DFT results

RhInMgO4 (space group P4122) was studied in r²SCAN, where its energy spacing of the two uppermost valence bands equals 0.00 eV.

C20H28Cd3N2O20 (space group P-1) was studied in r2SCAN+rVV10, where its energy spacing of the two uppermost valence bands equals 0.06 eV.

Within r²SCAN, UFrSbO6 (space group Imma) is found to have an energy spacing of the two uppermost valence bands of 0.16 eV.

La2CaH8 (space group Immm) was studied in r²SCAN, where its energy spacing of the two uppermost valence bands equals 1.00 eV.

C31H26N2O4S2 (space group P1) was studied in r2SCAN+rVV10, where its energy spacing of the two uppermost valence bands equals 0.13 eV.

Within r2SCAN+rVV10, MgLiRbBr4 (space group P21/m) is found to have an energy spacing of the two uppermost valence bands of 0.20 eV.

MoBeN2 (space group P63mc) was studied in r²SCAN, where its energy spacing of the two uppermost valence bands equals 1.14 eV.

Ba2ZrSe4 (space group P21/m) was studied in r2SCAN+rVV10, where its energy spacing of the two uppermost valence bands equals 0.04 eV.

trilithium niobate (Li3NbO4) (space group Pmn21) was studied in r²SCAN, where its energy spacing of the two uppermost valence bands equals 0.00 eV.

Sr3VN3 (space group Cmcm) was studied in r²SCAN, where its energy spacing of the two uppermost valence bands equals 0.00 eV.

C6Br2F4 (space group P21/c) was studied in r2SCAN+rVV10, where its energy spacing of the two uppermost valence bands equals 0.00 eV.

AlCaPO (space group Pmc21) was studied in r²SCAN, where its energy spacing of the two uppermost valence bands equals 0.17 eV.

Within r2SCAN+rVV10, In2BaTe4 (space group I4/m) is found to have an energy spacing of the two uppermost valence bands of 0.04 eV.

Within r2SCAN+rVV10, N2S3O (space group Cc) is found to have an energy spacing of the two uppermost valence bands of 0.00 eV.

Within r2SCAN+rVV10, Cu2BiTlCl6 (space group R-3) is found to have an energy spacing of the two uppermost valence bands of 0.00 eV.

Within r2SCAN+rVV10, ordered KTe0.5S1.5 (space group P21/c) is found to have an energy spacing of the two uppermost valence bands of 0.00 eV.

Within r²SCAN, SrBaH2Se (space group Cmcm) is found to have an energy spacing of the two uppermost valence bands of 0.31 eV.

C11H15N3O3 (space group P21) was studied in r2SCAN+rVV10, where its energy spacing of the two uppermost valence bands equals 0.00 eV.

Within r²SCAN, InCsSiO4 (space group Imm2) is found to have an energy spacing of the two uppermost valence bands of 0.05 eV.

Tm2GeI2 (space group R-3m) was studied in r2SCAN+rVV10, where its energy spacing of the two uppermost valence bands equals 0.00 eV.

K3Rb2CsF6 (space group C2/m) was studied in r²SCAN, where its energy spacing of the two uppermost valence bands equals 0.00 eV.

BaKOF (space group R3m) was studied in r²SCAN, where its energy spacing of the two uppermost valence bands equals 0.13 eV.

Within r2SCAN+rVV10, PN4H8Cl (space group Pbcn) is found to have an energy spacing of the two uppermost valence bands of 0.00 eV.

Na2IO4H (space group Pmn21) was studied in r²SCAN, where its energy spacing of the two uppermost valence bands equals 0.00 eV.

Within r²SCAN, lanthanum lutetium oxide (LaLuO3) (space group R-3) is found to have an energy spacing of the two uppermost valence bands of 0.16 eV.

AsTeCl (space group P3m1) was studied in r2SCAN+rVV10, where its energy spacing of the two uppermost valence bands equals 0.93 eV.

Ba2C4O4N4 (space group P-1) was studied in r²SCAN, where its energy spacing of the two uppermost valence bands equals 0.07 eV.

Bi3AgO6 (space group P21/c) was studied in r²SCAN, where its energy spacing of the two uppermost valence bands equals 0.00 eV.

Within r²SCAN, SrZrAs2O8 (space group P-3m1) is found to have an energy spacing of the two uppermost valence bands of 0.05 eV.

C5H14AsF3O2P2 (space group P-1) was studied in r2SCAN+rVV10, where its energy spacing of the two uppermost valence bands equals 0.00 eV.

Within r²SCAN, Hf2SrBaO6 (space group I-42m) is found to have an energy spacing of the two uppermost valence bands of 0.00 eV.

Within r²SCAN, TiNa8P4 (space group Fd-3m) is found to have an energy spacing of the two uppermost valence bands of 0.00 eV.